Q: What does r²SCAN + transition-state theory give for H at an interstitial site in amorphous In-Ga-Zn oxide (In:Ga:Zn = 4:2:3 at. ratio) (realization no. 4 of the 168-atom cell) (remark: a learned potential made the glass; not checked against measurements)?
A: The ratio of the proton's diffusivity to the deuteron's (at 100 °C) is 1.8 and the ratio of the proton's diffusivity to the deuteron's (at 200 °C) is 1.5.